First-principles data

compound & system & theory & remark & reactive adsorption energy relative to the gas-phase molecule (negative = exothermic) [eV] \\
\hline
Hf(NMe2)4 adsorbed on fluorinated rutile SnO2(110), with 4.7 terminal F and 4.7 bridging F per nm² & coverage 0.78 per nm², reacted: its Hf on 2 F, rearranged, and in the adsorbate 1 N-N bond formed & rev-vdW-DF2//r2SCAN+rVV10 & not checked against measurements; electrons probably enter the slab's conduction band, so it's sensitive to the cell and method; depends on the slab's thickness; other products may be lower & -3.85 \\
MoCl5 adsorbate on a hydroxylated Y2O3(111) surface (bixbyite structure) with a bridging OH coverage of 3.1 per nm² & coverage 0.52 per nm², reacted: split into MoOCl4 (with O from the surface, on Y) and Cl (on Y), 1 Mo-Cl bond opened & rev-vdW-DF2//r2SCAN+rVV10 & not checked against measurements; other products may be lower & -4.01 \\
trisilylamine adsorbed on bare AlN(10-10) & coverage 1.08 per nm², reacted: split into Si3NH7 (on N) and 2 × H (on Al), 2 Si-H bonds opened & RPBE-D3//r2SCAN+rVV10 & not checked against measurements; other products may be lower & -4.87 \\
F2 adsorbed on GaN(0001) with NH2 on 3/4 of the top Ga atoms and NH3 on the remaining 1/4 & coverage 0.95 per nm², reacted: split into F (unbound) and F (on Ga), 1 F-F bond opened & rev-vdW-DF2//r2SCAN+rVV10 & not checked against measurements; the slab has an unscreened polarization field; other products may be lower & -5.20 \\
Zr(N(CH3)2)4 on a clean Ti(0001) slab & coverage 0.84 per nm², reacted: split into ZrC8H23N4 (on Ti) and H (on Ti), 2 C-H bonds opened and 1 Zr-H bond formed & r2SCAN+rVV10 & this method missed its lab check; the slab's magnetism is unchecked; the slab's magnetism is probably much exaggerated; other products may be lower & -5.45 \\
Cl2 precursor or reactant on an unpassivated β-Si3N4(0001) surface & coverage 0.67 per nm², reacted: split into 2 × Cl (on Si), 1 Cl-Cl bond opened & r2SCAN+rVV10 & not checked against measurements; the surface is metastable, as it has a lower form; other products may be lower & -4.08 \\
aniline adsorbed on zinc-blende ZnS(110), with one H2S for each top Zn, a third of them split into SH and H & coverage 0.82 per nm², reacted: its N on 1 Zn, H2S came loose from the slab, and in the surface 1 S-Zn bond opened & r2SCAN+rVV10 & not checked against measurements; other products may be lower & -0.82 \\
EtSH adsorbed on bare monoclinic ZrO2(001) & coverage 0.93 per nm², reacted: split into C2H5S (on Zr) and H (on O), 1 S-H bond opened & rev-vdW-DF2//r2SCAN+rVV10 & not checked against measurements; the surface is metastable, as it has a lower form; other products may be lower & -1.73 \\
O2 on pristine β-Mo2N-type tetragonal W2N(001) & coverage 0.68 per nm², reacted: split into 2 × O (on W), 1 O-O bond opened & vdW-DF2 & the same calculation in r2SCAN+rVV10 missed its lab check; the surface is metastable, as it has a lower form; other products may be lower & -8.06 \\
WF6 adsorbed on chlorinated α-Al2O3(0001) bearing 5.1 terminal Cl and 5.1 bridging OH per nm² & coverage 0.73 per nm², reacted: WF6Cl (with Cl from the surface, on Al) & rev-vdW-DF2//r2SCAN+rVV10 & not checked against measurements; other products may be lower & -0.28 \\
O3 adsorbed on Ge(100)-(2×1), with one SH and one H on each dimer, and every SH on the same side of the row & coverage 0.78 per nm², reacted: split into O2 (on Ge) and O (on Ge), 1 O-O bond opened & HSE06-D3//r2SCAN+rVV10 & not checked against measurements; other products may be lower & -5.70 \\
SiHMe3 adsorbed on fluorinated bixbyite In2O3(111), with 3.4 bridging F per nm² & coverage 0.56 per nm², reacted: split into SiC3H9 (on O) and H (on O), 1 Si-H bond opened & rev-vdW-DF2//r2SCAN+rVV10 & not checked against measurements; electrons probably enter the slab's conduction band, so it's sensitive to the cell and method; other products may be lower & -2.00 \\
MoO2Cl2 adsorbed on Si(111), with one OH on each top Si atom & coverage 0.87 per nm², reacted: split into MoOCl2 (on O) and O (on Si), 1 Mo-O bond opened & rev-vdW-DF2//r2SCAN+rVV10 & not checked against measurements; an idealized termination; other products may be lower & -1.22 \\
OH on TiN(111) capped by 1 ML F in the N lattice sites of the next layer & coverage 1.08 per nm², reacted: split into O (on Ti) and HF (with F from the surface, unbound), 1 O-H bond opened & rev-vdW-DF2 & not checked against measurements; an idealized termination; other products may be lower & -3.86 \\
HBr on GaAs(110) with OH on all top Ga sites and H on all top As sites, one per site & coverage 0.74 per nm², reacted: split into Br (on Ga) and H (on O), 1 Br-H bond opened & HSE06-D3//r2SCAN+rVV10 & not checked against measurements; the surface is metastable, as it has a lower form; other products may be lower & -1.32 \\
CF2/a-HfO2, clean amorphous surface & coverage 0.84 per nm², reacted: split into CF (on Hf and O) and F (on Hf), 1 C-F bond opened & r2SCAN+rVV10 & not checked against measurements; one small patch, and a learned potential made the glass; other products may be lower & -4.06 \\
Si2Cl6 adsorbed on fluorinated rutile TiO2(110), with 5.2 terminal F and 5.2 bridging F per nm² & coverage 0.87 per nm², reacted: split into 2 × SiFCl3 (with F from the surface, unbound), 1 Si-Si bond opened & RPBE-D3//r2SCAN+rVV10 & not checked against measurements; electrons probably enter the slab's conduction band, so it's sensitive to the cell and method; depends on the slab's thickness; the surface is metastable, as it has a lower form; other products may be lower & -2.55 \\
WF6 adsorbed on bare tetragonal SrTiO3(001) with TiO2 termination & coverage 0.83 per nm², reacted: split into WOF5 (with O from the surface, on Ti) and F (on Sr and Ti), 1 W-F bond opened & ωB97M-V//r2SCAN+rVV10 & not checked against measurements; the real surface's reconstruction is left out; other products may be lower & -3.25 \\
GaMe3 adsorbed on α-cristobalite SiO2(101) with 4.9 OCH3 per nm² & coverage 0.61 per nm², reacted: split into GaC2H6 (on O) and C2H6 (with CH3 from the surface, unbound), 1 Ga-C bond opened & HSE06-D3//r2SCAN+rVV10 & not checked against measurements; other products may be lower & -2.27 \\
O3 adsorbed on bare Cu(110) & coverage 0.93 per nm², reacted: split into 3 × O (on Cu), 2 O-O bonds opened & r2SCAN+rVV10 & this method missed its lab check; other products may be lower & -7.77 \\
F2 adsorbed on bare hexagonal La2O3(0001) & coverage 0.83 per nm², reacted: split into 2 × F (on La), 1 F-F bond opened & HSE06-D3//r2SCAN+rVV10 & not checked against measurements & -5.42 \\
SiH2(NHtBu)2 adsorbed on bare Cu2O(111) & coverage 0.81 per nm², reacted: split into SiC8H21N2 (on Cu and O) and OH (with O from the surface, unbound), 1 Si-H bond opened & RPBE-D3//r2SCAN+rVV10 & not checked against measurements; other products may be lower & -3.59 \\
trimethylchlorosilane adsorbed on clean TiC(100) & coverage 0.82 per nm², reacted: split into SiC3H9 (on C) and Cl (on Ti), 1 Si-Cl bond opened & rev-vdW-DF2 & the same calculation in r2SCAN+rVV10 missed its lab check; other products may be lower & -1.16 \\
Cl2 adsorbed on bare Pt(111) & coverage 0.94 per nm², reacted: split into 2 × Cl (on Pt), 1 Cl-Cl bond opened & rev-vdW-DF2 & the same calculation in r2SCAN+rVV10 missed its lab check & -2.76 \\
C2H4 adsorbed on Si0.5Ge0.5(100), with OH on each dimer's Si and H on its Ge, on alternate sides of the row & coverage 0.82 per nm², reacted: 1 of its C on 1 Si, 1 of its C on 1 Ge, inserted into a surface bond, and in the surface 1 Ge-Si bond opened & HSE06-D3//r2SCAN+rVV10 & not checked against measurements; one random arrangement of the alloy; other products may be lower & -1.37 \\
acetic acid adsorbed on fluorinated rutile GeO2(110), with 5.6 terminal F and 5.6 bridging F per nm² & coverage 0.93 per nm², reacted: split into C2H4OF (with F from the surface, unbound) and O (on Ge), 1 C-O bond opened & rev-vdW-DF2//r2SCAN+rVV10 & not checked against measurements; depends on the slab's thickness; other products may be lower & -0.78 \\
SF6/Al(111), clean surface & coverage 0.91 per nm², reacted: split into SF3 (unbound) and 3 × F (on Al), 3 S-F bonds opened & rev-vdW-DF2 & the same calculation in r2SCAN+rVV10 missed its lab check; other products may be lower & -5.33 \\
adsorbed O3 on clean GaP(110) & coverage 0.80 per nm², reacted: split into O (on Ga and P), PO (with P from the surface, on Ga) and O (on Ga), 2 O-O bonds opened & ωB97M-V//r2SCAN+rVV10 & the same calculation in r2SCAN+rVV10 missed its lab check & -11.59 \\